{"compound": "Al2Mn3PdZr2", "space_group": "P3m1", "method": "r²SCAN+rVV10", "average DOS within approximately ±0.2 eV of the Fermi level [states/eV per atom]": 0.451, "spin polarization near the Fermi level [%]": -30.88, "highest spin moment of any atom [μ_B]": 3.878}
{"compound": "TiAlAuSe4", "space_group": "I-4", "method": "TASK", "remark": "doubtful", "electron effective mass [m_e]": 0.50}
{"compound": "Cu2CdO4", "space_group": "I41/a", "method": "PBEsol", "formation energy from the elements [eV/atom]": -0.69}
{"compound": "Al4Ga2P3As3", "space_group": "Pm", "method": "LDA", "calculated E_g [eV]": 1.20}
{"compound": "Hf2InC MAX phase", "space_group": "P63/mmc", "system": "-3% uniaxial strain along [1-100], other dimensions held", "method": "r²SCAN", "average DOS within approximately ±0.2 eV of the Fermi level [states/eV per atom]": 0.236, "strain energy per atom [meV per atom]": 15.51, "uniaxial stress (tension positive) [GPa]": -9.661}
{"compound": "TlHBr2", "space_group": "I4/mcm", "method": "PET-OMat-S (machine-learned potential)", "modulus of rigidity (Hill average) [GPa]": 5.84, "Young's modulus (Voigt–Reuss–Hill average) [GPa]": 15.30, "C11 [GPa]": 23.53, "C12 [GPa]": 14.55, "C13 [GPa]": 8.44, "C33 [GPa]": 16.21}
{"compound": "Hg2BeSSe2", "space_group": "Cmc21", "method": "mBEEF", "formation energy from the elements [eV/atom]": -0.42}
{"compound": "Al2InNSb2", "space_group": "Cm", "method": "r²SCAN", "formation energy from the elements [eV/atom]": -0.31}
{"compound": "Fe2Nb", "space_group": "Fd-3m", "method": "revTPSS", "average DOS within approximately ±0.2 eV of the Fermi level [states/eV per atom]": 1.251, "spin polarization near the Fermi level [%]": -7.32, "highest spin moment of any atom [μ_B]": 1.686}
{"compound": "YbPt5", "space_group": "P6/mmm", "system": "+0.8% uniaxial strain along [0001]", "method": "PBEsol", "volume per atom [Å³ per atom]": 17.6}
{"compound": "TiTa2Si2C5", "space_group": "P3m1", "system": "P3m1 configuration, 10% heteroatomic pairs", "method": "r²SCAN", "calculated density [g/cm3]": 7.023, "mean nearest-neighbor separation [Å]": 1.972, "unit-cell parameter a [Å]": 3.234, "lattice parameter c [Å]": 27.45}
{"compound": "PtSn2VS8", "space_group": "P-3m1", "system": "non-spin-polarized", "method": "LDA", "calculated E_g [eV]": 0.00}
{"compound": "ZrBaN2", "space_group": "P4/nmm", "system": "+1.5% [001] uniaxial strain", "method": "r²SCAN", "electron effective mass [m_e]": 0.33}
{"compound": "Co3Ru6Mo", "space_group": "P3m1", "system": "+2% equibiaxial strain in (10-10)", "method": "r²SCAN", "average DOS within approximately ±0.2 eV of the Fermi level [states/eV per atom]": 0.885, "spin polarization near the Fermi level [%]": -20.57, "highest spin moment of any atom [μ_B]": 1.987, "strain energy per atom [meV per atom]": 14.67, "average in-plane stress (tensile positive) [GPa]": 8.705}
{"compound": "InSr", "space_group": "R-3m", "system": "R-3m symmetry prior to optimization", "method": "RPA@r²SCAN", "formation energy from the elements [eV/atom]": -0.33}
{"compound": "C6H7NO3", "space_group": "P21/m", "system": "at 6 GPa", "method": "PET-OMAD-S+D3(BJ) (machine-learned potential)", "remark": "without LO-TO splitting", "highest phonon wavenumber at q = 0 (without LO–TO splitting) [cm^-1]": 3201}
{"compound": "zinc-blende BeSe", "space_group": "F-43m", "system": "-2% biaxial strain in the (111) plane", "method": "WC", "electron effective mass [m_e]": 0.33}
{"compound": "Si6CSn4Ge", "space_group": "P1", "system": "at 2 GPa", "method": "r²SCAN", "d_max from Si to its first coordination shell [Å]": 2.630, "ΔV/V_0 [%]": -2.409}
{"compound": "TiCdK2O4", "space_group": "I-4", "method": "PBEsol", "bulk modulus B [GPa]": 44}
{"compound": "Al8Cu4Np", "space_group": "I4/mmm", "system": "+4.5% equibiaxial strain in (001)", "method": "r²SCAN", "magnetic moment [Bohr magnetons per atom]": 0.33}
{"compound": "AlAgNb4C2", "space_group": "P-6m2", "method": "PBEsol", "formation energy from the elements [eV/atom]": -0.44}
{"compound": "eta-AuSn4", "space_group": "Ccce", "system": "started as Aea2", "method": "LDA", "calculated E_g [eV]": 0.00}
{"compound": "Co2IrZr3", "space_group": "P-3m1", "system": "using the Ti3IrCo2 cell parameters", "method": "PBEsol+DMFT", "max. long-lived d moment (PM state) [μ_B]": 0.405, "maximum instantaneous local moment of a d shell [μ_B]": 1.432, "effective mass enhancement": 1.298}
{"compound": "Ru2As3N", "space_group": "Pm", "method": "PET-MAD-S 1.6 (machine-learned potential)", "volume per atom [Å³ per atom]": 14.8}